Relaxed structures from a DFT study of these cases:
- N on O's site with added H near the interface of amorphous Al2O3 on amorphous In3GaZn2O8
- N on O's site near the interface of amorphous Al2O3 on amorphous In3GaZn2O8

They can include metastable forms and reference structures, such as a clean host or a free molecule. Learned potentials proposed many of the starting structures, and made any amorphous part.

A periodic cell (Al52Ga10HIn30NO157Zn20, charge +1, net moment 1 μB), relaxed in r2SCAN:
271
Lattice="11 0 0 0 11 0 0 0 26.1985" pbc="T T T"
O 0.338 10.055 0.195
O 7.535 9.456 0.253
In 8.242 3.505 0.404
In 2.553 3.756 0.635
O 5.538 7.135 0.61
Zn 6.942 0.23 0.822
Zn 3.583 0.359 0.78
O 9.214 5.184 0.991
Ga 5.73 5.252 1.056
In 3.469 7.449 1.093
O 1.323 7.72 1.144
In 9.397 9.105 1.088
O 5.975 3.184 1.167
O 3.853 5.213 1.426
In 0.091 6.015 1.398
Zn 0.058 2.419 1.606
O 9.19 2.239 1.719
O 3.276 9.68 1.724
O 3.299 2.054 1.91
Zn 1.341 9.715 1.946
O 1.03 3.995 2.247
O 5.872 0.11 2.447
O 9.459 7.482 2.402
O 0.873 0.801 2.569
O 8.868 10.524 2.579
Zn 8.466 5.723 2.71
In 5.331 2.119 2.822
O 6.531 5.638 2.761
O 3.972 7.279 3.151
Zn 4.156 5.206 3.426
Ga 10.336 0.106 3.526
Ga 2.354 1.549 3.466
Zn 8.893 2.739 3.542
In 4.325 9.485 3.536
O 0.603 6.522 3.599
O 0.255 9.447 3.615
O 7.174 1.988 3.948
O 9.463 4.521 4.012
Ga 10.222 7.735 4.106
O 4.727 3.542 4.236
O 6.173 8.956 4.25
In 7.298 10.723 4.164
O 3.627 0.428 4.253
In 0.675 4.46 4.309
Zn 2.347 7.144 4.275
O 10.05 1.515 4.63
In 6.446 6.912 4.571
O 2.68 5.312 4.827
O 1.795 2.601 4.871
O 8.568 7.149 5.011
O 2.991 8.756 5.181
Zn 1.212 9.498 5.348
O 8.885 10.194 5.582
In 6.359 2.899 5.652
O 6.886 5.011 5.683
O 10.887 8.108 5.875
Zn 4.365 0.531 6.036
O 6.431 0.552 6.031
In 8.992 5.026 6.057
In 3.194 3.887 6.162
O 0.138 4.859 6.311
O 5.185 6.941 6.267
In 9.145 1.063 6.51
Zn 1.204 1.611 6.49
O 4.558 2.387 6.648
O 8.169 2.993 6.808
In 8.928 8.441 6.839
O 1.279 10.688 6.815
Zn 0.439 6.596 7.049
In 3.938 8.312 7.081
Zn 5.896 5.493 7.309
O 10.654 1.931 7.529
O 9.401 6.456 7.648
O 4.349 10.346 7.598
O 2.139 2.878 7.725
O 1.846 7.823 7.811
O 7.2 8.796 7.952
In 6.474 10.829 8.045
O 4.21 4.726 8.075
Ga 0.97 9.531 8.179
O 8.39 0.631 8.491
In 3.993 2.571 8.726
O 10.215 9.177 8.698
In 7.807 2.832 8.917
O 6.874 4.862 8.928
O 5.955 1.787 9.003
In 0.384 3.027 9.054
Zn 8.684 5.653 9.24
O 4.414 8.083 9.219
Zn 2.351 7.577 9.729
O 9.519 3.937 9.791
O 1.823 9.714 9.821
In 3.979 10.169 9.828
In 6.613 8.214 9.86
O 3.253 1.111 10.014
In 4.866 5.236 10.013
O 6.109 10.242 10.181
In 9.218 0.223 10.349
Ga 10.177 8.136 10.251
O 1.742 3.758 10.423
O 8.544 7.252 10.402
O 10.863 1.434 10.47
O 0.555 6.973 10.464
Zn 1.514 0.498 10.696
O 4.56 3.332 10.797
Zn 5.954 1.766 11.001
O 7.968 1.868 10.981
O 3.226 6.352 10.981
O 6.074 6.527 11.105
O 9.866 9.539 11.513
Ga 2.932 2.88 11.657
In 1.371 5.422 11.657
In 9.366 3.172 11.921
O 3.734 9.525 11.938
Zn 7.885 6.413 12.108
In 4.553 7.542 12.161
O 2.068 1.402 12.377
O 5.22 1.299 12.718
O 10.812 4.516 12.734
O 7.94 4.585 12.672
O 6.242 8.653 12.659
O 2.711 4.278 12.878
Zn 5.44 10.407 12.853
O 9.935 1.556 13.294
Ga 9.914 8.844 13.255
O 8.64 7.524 13.522
O 0.538 7.94 13.502
In 2.379 9.237 13.461
Ga 0.752 1.326 13.641
O 3.486 7.333 13.915
Zn 3.817 5.072 14.124
Ga 5.712 2.162 14.232
O 5.503 4.037 14.213
Al 7.328 4.255 14.275
Al 0.125 4.264 14.442
N 1.079 10.597 14.385
O 7.528 2.497 14.553
In 7.106 8.536 14.555
O 6.414 10.51 14.636
O 0.927 2.757 14.795
O 9.444 9.888 14.756
O 1.271 5.513 15.061
Al 0.711 7.165 15.094
In 9.011 1.096 15.168
O 9.578 4.431 15.327
O 3.468 9.666 15.359
O 7.25 5.619 15.462
Al 3.698 7.827 15.762
H 2.931 1.049 15.926
O 5.123 1.557 15.935
O 10.146 7.261 15.939
O 5.591 7.644 15.895
O 3.837 5.846 15.98
O 1.852 8.039 16.039
Al 8.935 5.933 16.073
Al 1.81 10.018 16.142
Al 6.076 0.05 16.25
Al 9.681 8.999 16.319
O 2.09 0.88 16.376
O 2.925 3.337 16.425
Al 5.636 5.834 16.435
Al 2.259 4.97 16.542
Al 1.163 2.451 16.591
O 8.008 8.489 16.604
O 10.322 1.927 16.697
O 7.762 0.381 16.77
Al 4.474 2.819 17.049
O 0.143 9.796 16.991
O 0.561 4.151 17.116
Al 9.735 3.549 17.282
O 5.626 4.162 17.269
O 5.469 9.836 17.38
Al 6.486 8.265 17.485
O 8.846 5.153 17.673
O 7.99 2.856 17.793
O 3.813 7.807 17.807
O 6.53 6.406 17.964
Al 7.202 4.414 18.12
O 2.556 10.256 18.129
Al 7.883 1.195 18.333
O 2.368 5.382 18.264
Al 4.075 9.425 18.368
O 4.137 1.878 18.5
O 1.387 2.329 18.567
Al 0.725 9.598 18.677
Al 2.516 0.978 18.92
Al 2.658 6.981 18.867
Al 0.996 4.354 18.982
O 1.265 7.995 19.136
O 6.45 0.582 19.191
O 10.208 3.436 19.152
O 6.764 8.54 19.244
O 10.076 9.075 19.315
O 9.294 0.83 19.357
O 10.981 5.742 19.448
Al 10.84 1.783 19.488
O 0.795 0.141 19.597
Al 7.146 6.804 19.688
O 7.415 4.702 19.869
Al 9.364 5.01 19.883
Al 10.584 7.419 19.914
Al 5.056 1.495 20.026
O 8.85 6.788 20.017
O 4.47 9.362 20.141
Al 6.336 9.976 20.315
Al 9.412 10.331 20.31
O 3.3 0.839 20.527
O 3.4 6.752 20.452
O 1.844 4.22 20.749
O 5.882 6.377 20.868
O 5.867 2.802 20.986
O 7.913 10.195 21.112
O 0.44 1.886 21.21
Al 6.088 4.617 21.311
Al 4.772 7.734 21.272
O 5.526 0.33 21.415
Al 0.912 0.173 21.525
Al 2.891 5.455 21.527
O 9.758 4.631 21.59
O 0.048 7.441 21.628
O 2.011 9.782 21.569
Al 3.746 10.395 21.571
O 10.353 10.417 21.775
Al 1.354 3.086 22.033
O 6.101 8.767 21.958
O 4.308 4.57 22.158
Al 6.465 1.646 22.337
Al 1.621 8.129 22.376
Al 0.024 5.745 22.481
O 3.58 8.254 22.554
O 8.131 2.252 22.682
O 1.826 6.263 22.68
Al 7.473 9.547 22.691
O 7.129 4.826 22.821
Al 8.759 4.051 22.938
O 2.736 2.434 22.99
O 0.591 4.033 23.264
O 3.932 10.891 23.344
O 1.002 0.442 23.429
Al 4.11 3.426 23.507
O 8.901 8.864 23.495
Al 10.361 9.951 23.456
O 6.962 0.062 23.585
O 5.544 2.391 23.694
O 9.786 5.859 23.773
Al 2.629 0.898 23.895
O 0.686 8.785 23.857
O 4.946 6.393 24.059
Al 6.499 5.728 24.232
Al 4.101 7.873 24.193
Al 8.532 1.511 24.273
Al 9.195 7.339 24.44
Al 5.365 10.775 24.393
O 9.798 0.298 24.57
O 9.304 3.336 24.57
O 5.348 9.058 24.811
Al 0.037 3.848 24.918
O 7.499 7.074 24.853
O 3.971 3.391 25.293
O 2.772 8.017 25.321
Al 0.5 0.601 25.351
O 2.315 0.645 25.568
Al 5.657 2.591 25.598
O 6.545 4.565 25.567
Al 0.98 8.391 25.621
O 7.436 1.772 25.66
O 0.402 2.329 25.834
O 10.221 7.753 25.807
Al 6.514 8.188 25.837
O 5.159 0.76 25.852
O 0.991 4.946 25.927

A periodic cell (Al52Ga10HIn30NO157Zn20, charge +1, net moment 1 μB), relaxed in r2SCAN:
271
Lattice="11 0 0 0 11 0 0 0 26.1985" pbc="T T T"
O 7.534 9.473 0.249
O 0.323 10.063 0.21
In 8.228 3.516 0.407
In 2.549 3.747 0.645
O 5.529 7.156 0.614
Zn 6.931 0.236 0.815
Zn 3.588 0.338 0.776
O 9.219 5.181 1.005
Ga 5.723 5.27 1.047
In 3.458 7.452 1.105
In 9.389 9.104 1.084
O 5.971 3.193 1.154
O 1.309 7.73 1.161
O 3.847 5.216 1.42
In 0.084 6.026 1.421
Zn 0.042 2.424 1.626
O 9.175 2.235 1.712
O 3.267 9.671 1.736
O 3.289 2.037 1.911
Zn 1.333 9.713 1.957
O 1.032 3.981 2.271
O 5.843 0.11 2.433
O 9.444 7.489 2.413
O 0.86 0.79 2.557
O 8.849 10.519 2.572
Zn 8.455 5.728 2.712
In 5.326 2.12 2.794
O 6.522 5.635 2.753
O 3.938 7.263 3.168
Zn 4.122 5.19 3.418
Ga 10.323 0.097 3.502
Ga 2.334 1.538 3.466
Zn 8.868 2.735 3.533
O 0.571 6.515 3.622
O 0.24 9.442 3.632
In 4.288 9.459 3.562
O 7.16 1.97 3.935
O 9.441 4.511 4.013
Ga 10.197 7.739 4.122
In 7.266 10.701 4.142
O 4.703 3.526 4.209
O 6.155 8.926 4.209
O 3.541 0.369 4.273
In 0.646 4.439 4.317
Zn 2.314 7.126 4.292
O 10.047 1.508 4.601
In 6.417 6.891 4.563
O 2.655 5.293 4.828
O 1.77 2.579 4.88
O 8.544 7.135 5.017
O 2.954 8.72 5.224
Zn 1.188 9.498 5.364
In 6.319 2.88 5.621
O 8.844 10.166 5.572
O 6.854 4.996 5.67
O 10.855 8.106 5.907
Zn 4.309 0.497 6.038
O 6.341 0.49 5.976
In 8.96 5.005 6.057
In 3.154 3.874 6.167
O 0.109 4.837 6.316
O 5.175 6.943 6.276
In 9.162 1.049 6.462
Zn 1.179 1.587 6.506
O 4.523 2.367 6.61
O 8.138 2.957 6.743
In 8.88 8.414 6.838
O 1.207 10.659 6.857
Zn 0.396 6.567 7.057
In 3.893 8.261 7.119
Zn 5.871 5.478 7.301
O 10.622 1.968 7.519
O 4.301 10.307 7.62
O 2.129 2.834 7.727
O 9.369 6.438 7.658
O 1.794 7.755 7.873
O 7.176 8.753 7.992
In 6.435 10.765 7.986
O 4.183 4.713 8.062
Ga 0.942 9.465 8.199
O 8.359 0.561 8.373
In 4.006 2.555 8.686
In 7.784 2.774 8.838
O 10.19 9.176 8.803
O 5.947 1.711 8.909
O 6.845 4.822 8.903
In 0.384 3.038 9.071
Zn 8.644 5.61 9.248
O 4.378 8.029 9.242
O 9.454 3.86 9.715
Zn 2.309 7.489 9.803
O 1.828 9.668 9.823
In 6.577 8.176 9.908
In 3.961 10.115 9.855
O 3.271 1.104 10.029
In 4.855 5.215 10.017
In 9.285 0.07 10.145
O 6.077 10.22 10.209
Ga 10.179 8.062 10.341
O 10.853 1.365 10.376
O 1.847 3.75 10.371
O 8.526 7.215 10.411
Zn 1.486 0.446 10.597
O 0.551 6.913 10.625
O 4.662 3.269 10.716
Zn 5.96 1.615 10.907
O 7.954 1.664 10.86
O 3.222 6.284 11.048
O 6.044 6.494 11.136
Ga 3.036 2.777 11.53
O 9.879 9.532 11.519
In 9.215 2.961 11.823
In 1.426 5.298 11.816
O 3.765 9.519 11.983
Zn 7.894 6.428 12.144
O 2.033 1.337 12.253
In 4.508 7.462 12.267
O 10.933 3.815 12.455
O 8.01 4.566 12.599
O 5.297 1.23 12.682
O 6.268 8.553 12.667
Zn 5.565 10.342 12.742
O 2.867 4.056 12.869
O 9.957 1.346 13.291
Ga 9.911 9.028 13.304
Ga 0.731 1.676 13.489
O 8.726 7.605 13.507
In 2.532 9.448 13.645
O 0.635 8.546 13.84
O 0.753 5.791 13.862
O 3.425 7.5 13.988
Al 10.915 4.301 14.143
Ga 5.889 2.07 14.185
O 5.688 3.918 14.199
Al 7.538 4.239 14.273
Zn 3.867 4.521 14.336
N 1.798 0.325 14.464
O 7.692 2.436 14.469
H 2.645 0.893 14.557
In 7.109 8.486 14.582
O 6.341 10.442 14.659
O 0.884 2.986 14.773
Al 0.725 7.136 14.927
O 9.44 9.965 14.854
O 9.414 4.533 15.023
In 9.113 1.093 15.23
O 7.263 5.726 15.345
O 3.066 9.322 15.732
Al 3.641 7.585 15.85
O 5.21 1.566 15.899
O 4.048 5.735 15.905
O 10.205 7.264 15.874
O 5.601 7.67 15.947
Al 8.948 5.995 15.972
O 1.911 6.83 16.159
Al 6.122 0.057 16.276
O 2.98 3.5 16.307
Al 9.761 8.966 16.317
Al 5.765 5.841 16.398
Al 1.91 10.44 16.412
Al 1.191 2.65 16.52
O 8.072 8.454 16.616
O 10.367 2.065 16.698
Al 2.36 5.168 16.707
O 7.797 0.398 16.793
O 2.017 1.121 16.856
O 0.31 9.718 16.93
Al 4.522 2.857 16.96
O 0.617 4.327 17.062
O 5.728 4.163 17.216
Al 9.758 3.585 17.41
O 5.477 9.84 17.384
O 8.862 5.161 17.534
Al 6.528 8.273 17.488
O 8.027 2.879 17.842
O 3.825 7.734 17.867
O 6.599 6.407 17.966
Al 7.245 4.447 18.127
O 2.596 10.249 18.204
Al 7.889 1.221 18.354
Al 4.095 9.379 18.366
O 4.184 2.008 18.452
O 2.526 5.305 18.457
Al 0.798 9.62 18.703
Al 2.523 1.136 18.753
O 1.408 2.573 18.775
Al 2.685 6.96 18.969
Al 1.074 4.383 19.087
O 6.445 0.605 19.175
O 10.182 3.5 19.197
O 1.301 8.005 19.162
O 6.794 8.558 19.244
O 10.12 9.108 19.271
O 9.312 0.878 19.362
O 0.794 0.222 19.547
Al 10.861 1.855 19.536
O 0.006 5.768 19.452
Al 7.177 6.824 19.698
O 7.473 4.755 19.876
Al 10.627 7.447 19.92
Al 5.054 1.554 19.98
Al 9.401 5.053 19.97
O 8.889 6.828 20.041
O 4.498 9.371 20.147
Al 6.345 10.005 20.306
Al 9.435 10.358 20.278
O 3.323 0.894 20.417
O 3.392 6.797 20.568
O 1.803 4.318 20.897
O 5.892 6.407 20.869
O 5.885 2.848 20.968
O 7.934 10.227 21.087
O 0.415 1.914 21.266
Al 6.097 4.652 21.326
Al 4.791 7.775 21.32
O 5.533 0.379 21.395
Al 0.926 0.204 21.483
O 2.04 9.83 21.538
Al 3.76 10.488 21.503
O 9.804 4.649 21.643
O 0.113 7.446 21.63
Al 2.903 5.504 21.653
O 10.383 10.414 21.738
O 6.133 8.8 21.971
Al 1.334 3.108 22.096
O 4.326 4.583 22.205
Al 6.474 1.69 22.312
Al 1.663 8.167 22.399
Al 0.072 5.769 22.54
O 3.586 8.299 22.592
O 8.137 2.293 22.692
Al 7.513 9.583 22.677
O 7.145 4.862 22.829
O 1.849 6.315 22.811
O 2.727 2.423 23.006
Al 8.778 4.094 22.98
O 0.603 4.057 23.34
O 3.942 10.923 23.307
O 0.986 0.43 23.428
Al 10.407 10.002 23.439
Al 4.106 3.409 23.518
O 8.938 8.903 23.482
O 6.987 0.09 23.576
O 5.55 2.395 23.69
O 9.779 5.89 23.783
Al 2.615 0.874 23.891
O 0.705 8.815 23.866
O 4.956 6.439 24.059
Al 6.502 5.763 24.236
Al 4.095 7.907 24.22
Al 8.511 1.509 24.269
Al 9.197 7.38 24.433
Al 5.372 10.802 24.363
O 9.8 0.324 24.572
O 9.304 3.356 24.604
O 7.501 7.115 24.848
O 5.339 9.096 24.824
Al 0.032 3.854 24.973
O 3.971 3.389 25.3
Al 0.494 0.606 25.374
O 2.769 8.039 25.351
O 2.312 0.619 25.565
Al 5.651 2.587 25.596
O 6.547 4.601 25.572
Al 0.976 8.405 25.629
O 7.425 1.782 25.659
O 5.152 0.766 25.839
O 10.222 7.766 25.808
Al 6.503 8.213 25.836
O 0.423 2.333 25.863
O 0.989 4.957 25.969

A periodic cell (Al52Ga10HIn30NO157Zn20, charge +2), relaxed in r2SCAN:
271
Lattice="11 0 0 0 11 0 0 0 26.1985" pbc="T T T"
O 0.339 10.051 0.198
O 7.536 9.453 0.265
In 8.258 3.496 0.397
In 2.566 3.764 0.641
O 5.555 7.136 0.639
Zn 6.924 0.221 0.816
Zn 3.579 0.362 0.774
O 9.219 5.169 1.02
Ga 5.743 5.25 1.065
In 3.482 7.451 1.093
O 1.333 7.72 1.147
In 9.403 9.108 1.085
O 5.985 3.18 1.183
O 3.866 5.215 1.443
In 0.093 6.021 1.387
Zn 0.077 2.414 1.597
O 9.208 2.244 1.736
O 3.284 9.686 1.726
O 3.316 2.054 1.922
Zn 1.349 9.706 1.944
O 1.043 3.986 2.254
O 9.462 7.484 2.406
O 5.886 0.097 2.47
O 0.886 0.804 2.578
O 8.883 10.523 2.595
Zn 8.474 5.721 2.728
In 5.342 2.114 2.832
O 6.534 5.63 2.789
O 3.984 7.293 3.158
Zn 4.183 5.215 3.433
Ga 10.357 0.106 3.529
Ga 2.369 1.543 3.47
In 4.342 9.494 3.53
Zn 8.914 2.728 3.558
O 0.613 6.522 3.594
O 0.272 9.447 3.623
O 7.189 1.986 3.956
O 9.473 4.508 4.031
Ga 10.235 7.735 4.102
In 7.316 10.716 4.172
O 3.65 0.436 4.265
O 4.746 3.543 4.264
In 0.693 4.466 4.304
Zn 2.355 7.15 4.265
O 6.166 8.963 4.316
In 6.467 6.914 4.579
O 10.067 1.501 4.653
O 2.696 5.315 4.823
O 1.819 2.596 4.886
O 8.583 7.138 5.014
O 2.99 8.77 5.183
Zn 1.215 9.509 5.365
O 8.892 10.187 5.606
In 6.383 2.888 5.665
O 6.904 5.006 5.726
O 10.903 8.101 5.871
Zn 4.397 0.527 6.041
O 6.463 0.567 6.052
In 3.231 3.875 6.133
In 9.02 5.01 6.073
O 0.17 4.869 6.308
O 5.158 6.882 6.25
In 9.17 1.041 6.536
Zn 1.208 1.642 6.501
O 4.575 2.381 6.674
O 8.19 2.981 6.831
In 8.959 8.424 6.848
O 1.194 10.723 6.828
Zn 0.462 6.599 7.055
In 3.954 8.305 7.059
Zn 5.888 5.48 7.322
O 10.652 2.096 7.46
O 4.373 10.331 7.588
O 2.144 2.89 7.737
O 9.416 6.431 7.651
O 1.87 7.829 7.794
O 7.195 8.772 7.902
O 4.221 4.717 8.102
In 6.509 10.819 8.053
Ga 0.98 9.52 8.19
O 8.428 0.643 8.523
In 4.002 2.562 8.745
O 10.234 9.14 8.675
In 7.807 2.829 8.94
O 6.87 4.869 8.927
O 5.961 1.777 9.035
In 0.382 3.064 9.097
O 4.422 8.046 9.187
Zn 8.703 5.66 9.259
Zn 2.391 7.539 9.706
O 9.501 3.938 9.819
In 6.646 8.179 9.81
O 1.856 9.689 9.822
In 4.013 10.135 9.816
O 3.276 1.072 9.99
In 4.881 5.227 10.059
O 6.141 10.198 10.151
Ga 10.214 8.174 10.283
In 9.214 0.259 10.428
O 10.908 1.403 10.379
O 1.729 3.816 10.45
O 0.582 6.973 10.414
O 8.585 7.273 10.391
Zn 1.542 0.475 10.682
O 4.525 3.319 10.825
Zn 5.922 1.747 11.03
O 7.944 1.896 11.005
O 3.254 6.36 11.014
O 6.13 6.543 11.098
O 9.96 9.601 11.505
Ga 2.875 2.916 11.694
In 1.339 5.496 11.717
O 3.79 9.508 11.939
In 9.306 3.217 11.975
Zn 8.028 6.532 12.169
In 4.633 7.519 12.183
O 2.039 1.39 12.363
O 5.196 1.279 12.746
O 10.789 4.514 12.747
O 7.929 4.684 12.685
O 6.253 8.674 12.748
O 2.666 4.301 12.908
Zn 5.36 10.386 12.975
O 9.879 1.531 13.254
Ga 10.207 9.108 13.342
O 0.594 7.717 13.385
In 2.339 9.098 13.354
O 8.804 7.745 13.451
Ga 0.7 1.208 13.618
O 3.524 7.268 13.898
Zn 3.798 5.122 14.121
N 0.778 10.336 14.096
Ga 5.684 2.187 14.243
O 5.471 4.061 14.185
Al 7.283 4.297 14.261
Al 0.114 4.214 14.447
O 7.504 2.538 14.522
In 7.26 8.622 14.574
O 6.402 10.546 14.656
O 0.871 2.677 14.758
O 9.298 9.926 14.865
Al 0.682 7.092 15.049
O 1.268 5.454 15.069
In 8.965 1.127 15.177
O 3.391 9.659 15.211
O 9.579 4.422 15.347
O 7.25 5.641 15.458
Al 3.687 7.829 15.745
H 2.865 0.956 15.844
O 5.101 1.569 15.939
O 10.134 7.259 15.927
O 5.579 7.657 15.884
O 1.818 8.037 15.938
Al 1.661 9.983 15.889
O 3.816 5.84 15.996
Al 8.931 5.923 16.092
O 1.973 0.786 16.179
Al 6.055 0.079 16.279
O 2.895 3.284 16.415
Al 5.622 5.848 16.428
Al 9.66 8.986 16.391
Al 2.248 4.927 16.544
Al 1.137 2.394 16.567
O 10.287 1.915 16.691
O 7.995 8.459 16.656
O 7.727 0.406 16.788
O 0.153 9.8 16.948
Al 4.452 2.818 17.062
O 0.556 4.115 17.112
O 5.613 4.161 17.249
Al 9.726 3.544 17.288
O 5.423 9.845 17.36
Al 6.436 8.262 17.476
O 8.839 5.155 17.69
O 7.978 2.868 17.808
O 3.763 7.847 17.771
O 6.5 6.399 17.966
Al 7.179 4.424 18.124
O 2.566 10.34 18.181
O 2.356 5.375 18.255
Al 7.867 1.209 18.351
Al 4.041 9.454 18.375
O 4.125 1.901 18.529
O 1.37 2.276 18.53
Al 0.77 9.633 18.635
Al 2.647 6.981 18.846
Al 2.518 0.991 18.987
Al 0.979 4.356 18.975
O 1.265 8.012 19.103
O 6.429 0.586 19.193
O 10.216 3.439 19.156
O 6.719 8.541 19.235
O 10.079 9.091 19.248
O 9.281 0.84 19.363
O 10.975 5.755 19.433
Al 10.832 1.777 19.497
O 0.765 0.13 19.633
Al 7.133 6.814 19.683
O 7.404 4.72 19.871
Al 9.352 5.028 19.87
Al 10.583 7.441 19.879
Al 5.056 1.513 20.045
O 8.845 6.811 19.997
O 4.456 9.38 20.148
Al 6.328 9.983 20.313
Al 9.427 10.325 20.291
O 3.398 6.756 20.427
O 3.297 0.879 20.585
O 1.842 4.213 20.732
O 5.879 6.392 20.88
O 5.871 2.817 20.996
O 7.921 10.17 21.088
O 0.439 1.889 21.217
Al 6.087 4.632 21.319
Al 4.764 7.748 21.26
O 5.535 0.343 21.426
Al 0.902 0.17 21.54
Al 2.889 5.457 21.503
O 9.745 4.647 21.578
O 0.048 7.455 21.601
O 2.02 9.79 21.586
Al 3.75 10.413 21.584
O 10.346 10.4 21.778
Al 1.359 3.089 22.032
O 6.085 8.784 21.963
O 4.301 4.583 22.16
Al 6.465 1.663 22.342
Al 1.623 8.135 22.37
Al 0.011 5.749 22.463
O 1.809 6.262 22.649
O 3.575 8.227 22.558
O 8.135 2.255 22.685
Al 7.476 9.548 22.678
O 7.128 4.829 22.829
Al 8.762 4.054 22.937
O 2.734 2.45 23.01
O 0.58 4.037 23.254
O 1.003 0.445 23.436
O 3.936 10.892 23.357
Al 4.111 3.442 23.516
O 8.891 8.855 23.498
Al 10.35 9.936 23.457
O 6.976 0.064 23.59
O 5.546 2.402 23.704
O 9.786 5.864 23.765
Al 2.632 0.905 23.899
O 0.679 8.775 23.857
O 4.943 6.376 24.105
Al 6.503 5.722 24.246
Al 4.105 7.864 24.195
Al 8.522 1.492 24.269
Al 9.195 7.335 24.444
Al 5.374 10.769 24.396
O 9.795 0.286 24.571
O 9.303 3.341 24.574
O 5.352 9.051 24.818
Al 0.041 3.842 24.91
O 7.504 7.064 24.87
Al 0.498 0.596 25.342
O 3.979 3.396 25.307
O 2.775 8.015 25.325
O 2.313 0.651 25.572
Al 5.663 2.594 25.605
O 6.557 4.559 25.583
Al 0.985 8.388 25.619
O 7.443 1.767 25.669
O 0.392 2.322 25.831
O 10.226 7.741 25.814
Al 6.519 8.182 25.844
O 5.168 0.755 25.86
O 0.992 4.936 25.93
